First-principles data

crystal & system & method & remark & energy of the transition state relative to the neutral dangling bond alone and NH3 in the gas [eV] \\
\hline
Ge3≡Ge• dangling bond near the SiO2/Ge(001) interface & 0.7 Å into the Ge from interface 1, total charge 0, reaction: Ge• + NH3 → Ge-NH2 + H & LC-ωPBE & one path at one site in one model; the bonds that change differ from those named; the released atom ends up bonded, not free; more than one step, with one saddle converged; not checked against measurements & 1.89 \\